Calculated properties

Within DFT-PBEsol, Ag₂CdCl₄ in C2/m, no. 12 is found to have a mean distance between the silver site and the 7 closest atoms of 2.980 Å.